Calculated properties

When a neutral Se vacancy (site 1 of 3) in As2Se3 in C2/m (30-atom cell) is calculated with PBE+D3(BJ), the mean outward shift of the defect site's first shell of neighbours is -0.134 Å and the largest shift of a host atom is 0.484 Å. When a neutral Si-site vacancy (V_Si) (site 1 of 5) in SnSi₅C₆ in P3m1 (36-atom cell) is calculated with DFT-PBE, the mean outward shift of the defect site's first shell of neighbours is 0.339 Å and the largest shift of a host atom is 0.389 Å. We ran DFT-PBE on a neutral As-on-Ga antisite defect (As_Ga) in GaIn₂As₃ in Cm (under -1% of biaxial strain in the (001) plane, 30-atom cell) and found that its mean outward shift of the defect site's first shell of neighbours is 0.096 Å and its largest shift of a host atom is 0.168 Å. When a neutral C-site vacancy (V_C) (next to 2 Nb and 3 Ta) in NbTaC₂ in P6̄m2 (32-atom cell) is calculated with DFT (LDA), the mean outward shift of the defect site's first shell of neighbours is 0.002 Å and the largest shift of a host atom is 0.098 Å. When a neutral Sb-site vacancy (V_Sb) in GaBAsSb in R3m (28-atom cell) is calculated with DFT-PBEsol, the mean outward shift of the defect site's first shell of neighbours is 0.145 Å and the largest shift of a host atom is 0.737 Å. When a neutral In-site vacancy (V_In) (site 1 of 5) in In₅PAs₄ in Cm (30-atom cell) is calculated with DFT (r2SCAN), the mean outward shift of the defect site's first shell of neighbours is -0.262 Å and the largest shift of a host atom is 0.315 Å. We ran DFT-PBEsol on a neutral Ge-site vacancy (V_Ge) (site 1 of 5) in Ge₇C in C2/m (32-atom cell) (remark: doubtful: the result may have an error that comes from the set-up or the analysis) and found that its mean outward shift of the defect site's first shell of neighbours is 0.525 Å. When a neutral Si-on-Hf antisite defect (Si_Hf) in HfSiO₄ in F4̄3m (24-atom cell) is calculated with DFT-PBE, the mean outward shift of the defect site's first shell of neighbours is -0.258 Å and the largest shift of a host atom is 0.258 Å.